{"compound": "orthorhombic B2CoFe2", "space_group": "Immm", "system": "at 5 GPa", "method": "PBEsol", "cell length a [Å]": 3.001, "unit-cell parameter b [Å]": 4.310, "unit cell dimension c [Å]": 6.342, "theoretical density [g/cm³]": 7.784, "mean nearest-neighbour (NN) spacing [Å]": 1.949, "minimum first-shell distance around Fe [Å]": 2.139}
{"compound": "orthorhombic HfIrPd", "space_group": "Cmcm", "method": "r²SCAN", "Debye temperature derived from elastic moduli [K]": 256.9}
{"compound": "TiMnO4", "space_group": "P21/c", "system": "-1% biaxial strain in the (001) plane", "method": "PBEsol", "max. atomic spin moment m_s [μB]": 2.252, "ΔE vs. the undeformed cell [meV/atom]": 2.606, "average of the two in-plane principal stresses (tension taken as positive) [GPa]": -4.258}
{"compound": "cubic AgTiZn2", "space_group": "Fm-3m", "method": "PBEsol", "cell volume per atom [Å3/atom]": 14.9}